When Bi on Al's site in GaAl3P4 (P-43m) (an ordered alloy) is calculated with DD-RSH-CAM, the shortest Bi–P bond length, q = +2 is 2.56 Å, the Δr(Bi) from the lattice site, q = +2 is 0.00 Å, the shortest Bi–P bond length, q = +1 is 2.63 Å and the Δr(Bi) from the lattice site, q = +1 is 0.00 Å.